We ran rev-vdW-DF2 on r2SCAN+rVV10 geometries on one CO molecule in non-crystalline GeSe2 (at the limiting aperture of a single model cell, centered 2.36 Å from the closest atom of the undeformed glass, with a nearest contact of 3.06 Å from diffusant O to network Se) (remark: not checked against measurements; a learned potential made the glass; one of the path's saddles is unconfirmed, so the barrier may be too low) and found that its barrier to permeation (highest point of the easiest path through the glass, relative to the free gas) is 0.55 eV and its barrier to diffusion (highest point of the easiest path through the glass, relative to the lowest site) is 0.85 eV. We ran r2SCAN+rVV10 on one H2 molecule in non-crystalline Y2O3 (at one cell's bottleneck, in a ring of 5 Y and 5 O atoms, centred 1.3 Å from the nearest atom of the undisturbed glass, closest contact H to O 1.81 Å) (remark: not checked against measurements; a learned potential made the glass; bonds of the glass change; for the intact gas, which may also react with the glass) and found that its barrier to permeation (highest point of the easiest path through the glass, relative to the free gas) is 1.56 eV, its barrier to diffusion (highest point of the easiest path through the glass, relative to the lowest site) is 1.62 eV and its zero-point correction to the barrier to permeation is 0.17 eV. We ran PBE0-D3(BJ) on r2SCAN+rVV10 geometries on one Xe atom in SiBCN glass (H atomic fraction 8%, model stoichiometry Si28B24N54C8H10) (at one cell's bottleneck, in a ring of 5 Si, 2 B, 2 C and 5 N atoms, centred 1.78 Å from the nearest atom of the undisturbed glass, closest contact Xe to B 2.46 Å) (remark: not checked against measurements; the glass is a bond-switching model) and found that its barrier to permeation (highest point of the easiest path through the glass, relative to the free gas) is 2.70 eV and its barrier to diffusion (highest point of the easiest path through the glass, relative to the lowest site) is 3.28 eV. We ran r2SCAN+rVV10 on one triplet O2 molecule in amorphous CaMgSi2O6 (at one cell's bottleneck, centred 1.91 Å from the nearest atom of the undisturbed glass, closest contact O to Mg 2.16 Å) (remark: not checked against measurements; a learned potential made the glass; bonds of the glass change; the search can miss sites where the gas takes an electron or reacts; what the saddle joins is unconfirmed; one of the path's saddles is unconfirmed, so the barrier may be too low; the top is approximate, as no saddle converged) and found that its barrier to permeation (highest point of the easiest path through the glass, relative to the free gas) is 1.50 eV, its barrier to diffusion (highest point of the easiest path through the glass, relative to the lowest site) is 1.58 eV and its zero-point correction to the barrier to permeation is 0.05 eV. When one CH4 molecule in amorphous TiSi2O6 (at one cell's bottleneck, in a ring of 4 Ti, 4 Si and 8 O atoms, centred 1.79 Å from the nearest atom of the undisturbed glass, closest contact H to O 2.20 Å) is calculated with rev-vdW-DF2 on r2SCAN+rVV10 geometries (remark: not checked against measurements; a learned potential made the glass; bonds of the glass change), the barrier to permeation (highest point of the easiest path through the glass, relative to the free gas) is 1.91 eV and the barrier to diffusion (highest point of the easiest path through the glass, relative to the lowest site) is 2.22 eV. We ran PBE0-D3(BJ) on r2SCAN+rVV10 geometries on one He atom in non-crystalline SnO2 (at one cell's bottleneck, in a ring of 5 Sn and 5 O atoms, centred 1.44 Å from the nearest atom of the undisturbed glass, closest contact He to O 1.98 Å) (remark: not checked against measurements; a learned potential made the glass) and found that its barrier to permeation (highest point of the easiest path through the glass, relative to the free gas) is 1.72 eV and its barrier to diffusion (highest point of the easiest path through the glass, relative to the lowest site) is 1.74 eV. When one H2 molecule in non-crystalline GeO2 (at one cell's bottleneck, in a ring of 9 Ge and 9 O atoms, centred 2.29 Å from the nearest atom of the undisturbed glass, closest contact H to O 2.42 Å) is calculated with rev-vdW-DF2 on r2SCAN+rVV10 geometries (remark: not checked against measurements; a learned potential made the glass; the top is approximate, as no saddle converged), the barrier to permeation (highest point of the easiest path through the glass, relative to the free gas) is 0.28 eV and the barrier to diffusion (highest point of the easiest path through the glass, relative to the lowest site) is 0.41 eV. We ran PBE0-D3(BJ) on r2SCAN+rVV10 geometries on one triplet O2 molecule in amorphous Si40O70 cell representing SiOₓ at x = 1.75 (at one cell's bottleneck, in a ring of 8 Si and 8 O atoms, centred 2.3 Å from the nearest atom of the undisturbed glass, closest contact O to O 2.65 Å) (remark: not checked against measurements; the glass is a bond-switching model; the search can miss sites where the gas takes an electron or reacts) and found that its barrier to permeation (highest point of the easiest path through the glass, relative to the free gas) is 0.22 eV and its barrier to diffusion (highest point of the easiest path through the glass, relative to the lowest site) is 0.47 eV. We ran r2SCAN+rVV10 on one H2O molecule in non-crystalline Na2Si2O5 (at one cell's bottleneck, in a ring of 4 Na, 2 Si and 6 O atoms, centred 1.45 Å from the nearest atom of the undisturbed glass, closest contact H to O 1.53 Å) (remark: not checked against measurements; a learned potential made the glass; bonds of the glass change; for the intact gas, which may also react with the glass; a lower path may be missing) and found that its barrier to permeation (highest point of the easiest path through the glass, relative to the free gas) is -0.33 eV, its barrier to diffusion (highest point of the easiest path through the glass, relative to the lowest site) is 1.01 eV and its zero-point correction to the barrier to permeation is 0.10 eV. When one triplet O2 molecule in Si30B8O72 model of borosilicate glass with four B for every 15 Si (at one cell's bottleneck, in a ring of 6 Si, 2 B and 8 O atoms, centred 2.05 Å from the nearest atom of the undisturbed glass, closest contact O to O 2.43 Å) is calculated with PBE0-D3(BJ) on r2SCAN+rVV10 geometries (remark: not checked against measurements; the glass is a bond-switching model; the search can miss sites where the gas takes an electron or reacts), the barrier to permeation (highest point of the easiest path through the glass, relative to the free gas) is 0.96 eV and the barrier to diffusion (highest point of the easiest path through the glass, relative to the lowest site) is 1.18 eV. When one Ar atom in non-crystalline HfAl2O5 (at one cell's bottleneck, in a ring of 4 Al, 2 Hf and 6 O atoms, centred 1.37 Å from the nearest atom of the undisturbed glass, closest contact Ar to Al 2.30 Å) is calculated with r2SCAN+rVV10 (remark: not checked against measurements; a learned potential made the glass; bonds of the glass change; the top is approximate, as no saddle converged), the barrier to permeation (highest point of the easiest path through the glass, relative to the free gas) is 5.24 eV, the barrier to diffusion (highest point of the easiest path through the glass, relative to the lowest site) is 3.79 eV and the zero-point correction to the barrier to permeation is 0.04 eV. We ran r2SCAN on r2SCAN+rVV10 geometries on one triplet O2 molecule in amorphous As2Se3 (at one cell's bottleneck, centred 1.57 Å from the nearest atom of the undisturbed glass, closest contact O to As 2.91 Å) (remark: not checked against measurements; a learned potential made the glass; the search can miss sites where the gas takes an electron or reacts; one of the path's saddles is unconfirmed, so the barrier may be too low) and found that its barrier to permeation (highest point of the easiest path through the glass, relative to the free gas) is 0.81 eV and its barrier to diffusion (highest point of the easiest path through the glass, relative to the lowest site) is 0.83 eV. When one N2 molecule in amorphous SiOₓ with x = 1.5 (modelled as Si44O66) (at one cell's bottleneck, in a ring of 6 Si and 6 O atoms, centred 2.18 Å from the nearest atom of the undisturbed glass, closest contact N to O 2.58 Å) is calculated with r2SCAN+rVV10 (remark: not checked against measurements; the glass is a bond-switching model), the barrier to permeation (highest point of the easiest path through the glass, relative to the free gas) is 0.93 eV, the barrier to diffusion (highest point of the easiest path through the glass, relative to the lowest site) is 1.19 eV and the zero-point correction to the barrier to permeation is 0.06 eV. When one Kr atom in non-crystalline GeS2 (at the limiting aperture of a single model cell, centered 1.85 Å from the closest atom of the undeformed glass, with a nearest contact of 3.29 Å from diffusant Kr to network S) is calculated with r2SCAN on r2SCAN+rVV10 geometries (remark: not checked against measurements; a learned potential made the glass), the barrier to permeation (highest point of the easiest path through the glass, relative to the free gas) is 0.95 eV and the barrier to diffusion (highest point of the easiest path through the glass, relative to the lowest site) is 0.76 eV. We ran PBE0-D3(BJ) on r2SCAN+rVV10 geometries on one Ne atom in non-crystalline MgSiO3 (at one cell's bottleneck, in a ring of 2 Mg, 3 Si and 5 O atoms, centred 2.03 Å from the nearest atom of the undisturbed glass, closest contact Ne to O 2.31 Å) (remark: not checked against measurements; a learned potential made the glass; bonds of the glass change) and found that its barrier to permeation (highest point of the easiest path through the glass, relative to the free gas) is 1.52 eV and its barrier to diffusion (highest point of the easiest path through the glass, relative to the lowest site) is 1.41 eV. When one NH3 molecule in amorphous Si36O75H6 cell representing SiO2 with one OH per six silicon atoms (at the limiting aperture of a single model cell, centered 2.04 Å from the closest atom of the undeformed glass, with a nearest contact of 2.18 Å from diffusant H to network O) is calculated with PBE0-D3(BJ) on r2SCAN+rVV10 geometries (remark: not checked against measurements; the glass is a bond-switching model; one of the path's saddles is unconfirmed, so the barrier may be too low; a lower path may be missing), the barrier to permeation (highest point of the easiest path through the glass, relative to the free gas) is -0.12 eV and the barrier to diffusion (highest point of the easiest path through the glass, relative to the lowest site) is 0.71 eV. We ran r2SCAN+rVV10 on one Kr atom in non-crystalline Al2SiO5 (at one cell's bottleneck, in a ring of 3 Al, 4 Si and 7 O atoms, centred 0.95 Å from the nearest atom of the undisturbed glass, closest contact Kr to Al 2.56 Å) (remark: not checked against measurements; a learned potential made the glass; bonds of the glass change) and found that its barrier to permeation (highest point of the easiest path through the glass, relative to the free gas) is 3.31 eV, its barrier to diffusion (highest point of the easiest path through the glass, relative to the lowest site) is 3.53 eV and its zero-point correction to the barrier to permeation is 0.02 eV. When one Kr atom in non-crystalline Ga2O3 (at one cell's bottleneck, in a ring of 5 Ga and 5 O atoms, centred 1.58 Å from the nearest atom of the undisturbed glass, closest contact Kr to Ga 2.58 Å) is calculated with r2SCAN on r2SCAN+rVV10 geometries (remark: not checked against measurements; a learned potential made the glass; bonds of the glass change; a lower path may be missing), the barrier to permeation (highest point of the easiest path through the glass, relative to the free gas) is 4.93 eV and the barrier to diffusion (highest point of the easiest path through the glass, relative to the lowest site) is 2.94 eV. When one Kr atom in non-crystalline Y2Si2O7 (at one cell's bottleneck, in a ring of 2 Y, 3 Si and 5 O atoms, centred 1.69 Å from the nearest atom of the undisturbed glass, closest contact Kr to O 2.53 Å) is calculated with rev-vdW-DF2 on r2SCAN+rVV10 geometries (remark: not checked against measurements; a learned potential made the glass; bonds of the glass change), the barrier to permeation (highest point of the easiest path through the glass, relative to the free gas) is 3.89 eV and the barrier to diffusion (highest point of the easiest path through the glass, relative to the lowest site) is 3.01 eV. We ran PBE0-D3(BJ) on r2SCAN+rVV10 geometries on one triplet O2 molecule in non-crystalline Hf2Si2O5N2 (at one cell's bottleneck, in a ring of 6 Si, 4 N and 2 O atoms, centred 2.14 Å from the nearest atom of the undisturbed glass, closest contact O to O 2.30 Å) (remark: not checked against measurements; a learned potential made the glass; the search can miss sites where the gas takes an electron or reacts; for the intact gas, which may also react with the glass) and found that its barrier to permeation (highest point of the easiest path through the glass, relative to the free gas) is 1.97 eV and its barrier to diffusion (highest point of the easiest path through the glass, relative to the lowest site) is 1.77 eV. We ran r2SCAN+rVV10 on one NO molecule in hydrogenated amorphous silicon carbide (SiC:H) with 42% H (modelled as Si40C44H60) (at one cell's bottleneck, centred 1.84 Å from the nearest atom of the undisturbed glass, closest contact N to H 1.84 Å) (remark: not checked against measurements; the glass is a bond-switching model; the search can miss sites where the gas takes an electron or reacts; for the intact gas, which may also react with the glass) and found that its barrier to permeation (highest point of the easiest path through the glass, relative to the free gas) is 1.33 eV, its barrier to diffusion (highest point of the easiest path through the glass, relative to the lowest site) is 1.70 eV and its zero-point correction to the barrier to permeation is 0.05 eV. We ran PBE0-D3(BJ) on r2SCAN+rVV10 geometries on one NO molecule in porous organosilicate glass (SiCOH) with two methyl groups to three Si (modelled as Si27C18O45H54) (at one cell's bottleneck, centred 2.87 Å from the nearest atom of the undisturbed glass, closest contact O to H 2.82 Å) (remark: not checked against measurements; the glass is a bond-switching model; the search can miss sites where the gas takes an electron or reacts; a lower path may be missing; the top is approximate, as no saddle converged) and found that its barrier to permeation (highest point of the easiest path through the glass, relative to the free gas) is -0.15 eV and its barrier to diffusion (highest point of the easiest path through the glass, relative to the lowest site) is 0.02 eV. When one NO molecule in organosilicate glass (SiCOH) with CH3/Si = 1 (Si22C22O33H66 model) (at the limiting aperture of a single model cell, centered 1.91 Å from the closest atom of the undeformed glass, with a nearest contact of 2.50 Å from diffusant O to network H) is calculated with rev-vdW-DF2 on r2SCAN+rVV10 geometries (remark: not checked against measurements; the glass is a bond-switching model; the search can miss sites where the gas takes an electron or reacts; the top is approximate, as no saddle converged), the barrier to permeation (highest point of the easiest path through the glass, relative to the free gas) is 0.06 eV and the barrier to diffusion (highest point of the easiest path through the glass, relative to the lowest site) is 0.29 eV. When one Kr atom in non-crystalline LaAlO3 (at the limiting aperture of a single model cell, centered 1.81 Å from the closest atom of the undeformed glass, with a nearest contact of 2.56 Å from diffusant Kr to network O) is calculated with PBE0-D3(BJ) on r2SCAN+rVV10 geometries (remark: not checked against measurements; a learned potential made the glass; bonds of the glass change; what the saddle joins is unconfirmed; the barrier is only a lower bound for its path; a lower path may be missing), the barrier to permeation (highest point of the easiest path through the glass, relative to the free gas) is 3.08 eV and the barrier to diffusion (highest point of the easiest path through the glass, relative to the lowest site) is 2.13 eV. We ran rev-vdW-DF2 on r2SCAN+rVV10 geometries on one Ne atom in non-crystalline Sc2O3 (at the limiting aperture of a single model cell, centered 2.14 Å from the closest atom of the undeformed glass, with a nearest contact of 2.31 Å from diffusant Ne to network Sc) (remark: not checked against measurements; a learned potential made the glass; bonds of the glass change; the gas only turns or shifts at the saddle) and found that its barrier to permeation (highest point of the easiest path through the glass, relative to the free gas) is 2.76 eV and its barrier to diffusion (highest point of the easiest path through the glass, relative to the lowest site) is 1.48 eV. When one N2 molecule in non-crystalline InGaZnO4 (at the limiting aperture of a single model cell, centered 0.66 Å from the closest atom of the undeformed glass, with a nearest contact of 2.24 Å from diffusant N to network Zn) is calculated with r2SCAN+rVV10 (remark: not checked against measurements; a learned potential made the glass; bonds of the glass change; one of the path's saddles is unconfirmed, so the barrier may be too low; a lower path may be missing), the barrier to permeation (highest point of the easiest path through the glass, relative to the free gas) is 3.57 eV, the barrier to diffusion (highest point of the easiest path through the glass, relative to the lowest site) is 2.45 eV and the zero-point correction to the barrier to permeation is 0.05 eV. We ran rev-vdW-DF2 on r2SCAN+rVV10 geometries on one NO molecule in amorphous SiO2 of ordinary density, built by bond switching (at one cell's bottleneck, in a ring of 7 Si and 7 O atoms, centred 2.37 Å from the nearest atom of the undisturbed glass, closest contact N to O 2.50 Å) (remark: not checked against measurements; the glass is a bond-switching model; the search can miss sites where the gas takes an electron or reacts; one of the path's saddles is unconfirmed, so the barrier may be too low) and found that its barrier to permeation (highest point of the easiest path through the glass, relative to the free gas) is 0.42 eV and its barrier to diffusion (highest point of the easiest path through the glass, relative to the lowest site) is 0.72 eV. We ran r2SCAN on r2SCAN+rVV10 geometries on one He atom in silicon-rich hydrogenated amorphous silicon nitride (SiN:H) with 13% H (modelled as Si52N56H16) (at one cell's bottleneck, in a ring of 6 Si and 4 N atoms, centred 1.85 Å from the nearest atom of the undisturbed glass, closest contact He to N 2.12 Å) (remark: not checked against measurements; the glass is a bond-switching model) and found that its barrier to permeation (highest point of the easiest path through the glass, relative to the free gas) is 1.25 eV and its barrier to diffusion (highest point of the easiest path through the glass, relative to the lowest site) is 1.22 eV. When one N2 molecule in non-crystalline ZrSiO4 (at one cell's bottleneck, in a ring of 3 Zr, 4 Si and 7 O atoms, centred 1.59 Å from the nearest atom of the undisturbed glass, closest contact N to O 2.41 Å) is calculated with rev-vdW-DF2 on r2SCAN+rVV10 geometries (remark: not checked against measurements; a learned potential made the glass), the barrier to permeation (highest point of the easiest path through the glass, relative to the free gas) is 2.72 eV and the barrier to diffusion (highest point of the easiest path through the glass, relative to the lowest site) is 2.81 eV.